Computed values

## AlTa4Te4 (100) (Pbam, orthorhombic)
r²SCAN results
remark: on (100), nearest to Ta
energy of dissociatively adsorbed H2 with adjacent fragments, using the r²SCAN functional: 0.93 eV

## ordered BaHf0.5Ti0.5O3 (Fm-3m, cubic)
r2SCAN+U results
modulus of rigidity: 112 GPa
Young's modulus: 277 GPa

## AlCuMg3Te5 (101) (P21, monoclinic)
r2SCAN+rVV10 results
surface energy γ: 0.39 J/m²

## Y2AlSi2 (Immm)
r²SCAN results
density ρ: 4.26 g/cc
energy above the convex hull of competing phases: -7 meV atom⁻¹
cohesive energy: 5.01 eV/atom
DOS at the Fermi level: 0.47 per eV per atom

## Ba16Cu7HfO48Te7Th (Amm2, orthorhombic)
r2SCAN+U results
remark: the magnetic order is undecided
magnetic moment: 0.01 Bohr magnetons per atom

## GaSeSi (R-3m, rhombohedral)
vdW-DF-cx results
calculated E_gap: 0.64 eV

## BeHf4Zr2Cl12 (P-1)
r2SCANh results
cell volume per atom: 23.4 Å^3/atom

## Nb4S4Ti (P-1, triclinic)
r²SCAN results
density ρ: 5.90 g/cc
energy above the convex hull of competing phases: 23 meV atom⁻¹
cohesive energy: 5.81 eV/atom
DOS at the Fermi level: 0.38 per eV per atom